Computed values

akdalaite (Al5O7(OH)) was studied in r2SCAN meta-GGA, where its hole polaron level above the VBM equals 2.41 eV and its self-trapping energy EST of a hole equals 0.968 eV. Within r2SCAN meta-GGA, tetragonal Na5TbMo4O16 (#88) (remark: 4f moments left out) is found to have a negative of the relaxation volume of the lowest-energy Na vacancy of -5.8 Å3 and a change in net cell magnetisation due to a single neutral Na vacancy of 1 μ_B. When BN (P63/mmc) is measured, the density is 2.27 g/cm³ (h-BN) and the cohesive energy is 6.6 eV per atom (hexagonal). Within r2SCAN+rVV10, BN (P63/mmc) is found to have a mass density of 2.17 g cm⁻³, an energy relative to the most stable decomposition products of 14 meV per atom and a cohesive energy per atom of 6.94 eV per atom. In experiments on Al4C3 (R-3m), the formation enthalpy is -208.8 kJ/mol (298.15 K). rhombohedral Al4C3 was studied in r2SCAN+D4, where its formation energy from the elements equals -0.23 eV per atom. orthorhombic Sr2CaO3 (#70) was studied in r2SCAN meta-GGA, where its calculated Eg equals 3.87 eV. InAsTe3 (P21/c) was studied in HSE06 hybrid DFT, where its calculated direct band gap equals 1.33 eV and its calculated electronic band gap Eg with SOC included equals 1.12 eV. K on Ca's site in CaZnOS (P63mc) was studied in r2SCAN, against HSE06's band edges, where its acceptor level above the VBM equals 0.60 eV, its ionization energy of the deepest defect level, measured from the nearer band edge equals 0.60 eV, its peak emission energy Eem of the defect equals 2.77 eV and its classical capture barrier height in the configuration coordinate diagram equals 2.82 eV. Within HSE06 hybrid DFT, orthorhombic ThTa2O7 (#63) is found to have a calculated Eg of 4.39 eV. Within r2SCAN meta-GGA, a (10-10) slab of rhombohedral Ca4Mg3 (#148) (remark: perhaps lowered by a distortion) is found to have a surface energy γ of 0.62 J/m². hexagonal SrPd3In2 (#191) was studied in r2SCAN meta-GGA, where its bulk modulus B0 equals 93 GPa. Na3Mn2SbO6 (C2/m) was studied in r2SCAN meta-GGA, where its surface oxygen vacancy formation energy equals 3.06 eV. Within r2SCAN meta-GGA, a (100) slab of orthorhombic Ca2Rh3Al5 (#72) is found to have a surface energy γ of 1.26 J/m². tetragonal Mg4Ga8Sn3SiN16 (#119) was studied in r2SCANh, where its calculated electronic band gap Eg with SOC included equals 2.72 eV, its mass density equals 5.44 g cm⁻³ and its energy relative to the most stable decomposition products equals 56 meV per atom. α-Zn3V2O8 was studied in DD-RSH-CAM with spin-orbit coupling, where its calculated excess of the smallest direct bandgap over the fundamental bandgap at the DD-RSH-CAM level equals 0.12 eV. monoclinic CsSbSe2 (#14) was studied in an optimally tuned hybrid with spin-orbit coupling, where its calculated Eg equals 2.26 eV. Within HSE06 hybrid DFT, MgHg2CdSe4 (I-42m) is found to have a calculated direct band gap of 1.13 eV.